B2GP-PLYP-D3(BJ)//ωB97X-D3(BJ) predicts that the gas-phase dissociative electron attachment e⁻ + SbH2(NMe2) → SbH(NMe2)⁻ + H (remark: not checked against measurements) has a thermochemical threshold at 0 K of 1.49 eV.
ωB97M-V//ωB97X-D3(BJ) predicts that dissociative electron capture by gaseous SnCl2(NH2)2 to give SnCl(NH2)2 + Cl⁻ (remark: not checked against measurements) has a thermochemical threshold at 0 K of 0.21 eV.
CCSD(T)//ωB97X-D3(BJ) gives Cl atom elimination from CCl3Br upon gas-phase electron capture to leave the CCl2Br⁻ anion (remark: not checked against measurements) a thermochemical threshold at 0 K of 0.71 eV.
r2SCAN-D4//ωB97X-D3(BJ) gives the gas-phase dissociative electron attachment e⁻ + HNO → NO + H⁻ (remark: not checked against measurements) a thermochemical threshold at 0 K of 1.20 eV.
PBE0-D3(BJ)//ωB97X-D3(BJ) gives dissociative electron capture by gaseous GeCl4 to give GeCl3 + Cl⁻ (remark: not checked against measurements) a thermochemical threshold at 0 K of 0.19 eV.
ωB97M-V//ωB97X-D3(BJ) predicts that the gas-phase dissociative ionization e⁻ + V(OH)2 → V(OH) + OH⁺ + 2 e⁻ (remark: not checked against measurements) has a thermochemical threshold at 0 K of 18.11 eV.
ωB97M-V//ωB97X-D3(BJ) predicts that F atom elimination from CF3CF2CH3 upon gas-phase electron capture to leave the CH3CFCF3⁻ anion (parent molecule: 1,1,1,2,2-pentafluoropropane) (remark: not checked against measurements) has a thermochemical threshold at 0 K of 3.78 eV.
B2GP-PLYP-D3(BJ)//ωB97X-D3(BJ) gives the gas-phase ion-pair formation e⁻ + [ZnCl2]2 → ZnCl2⁺ + ZnCl2⁻ + e⁻ (remark: not checked against measurements) a thermochemical threshold at 0 K of 11.54 eV.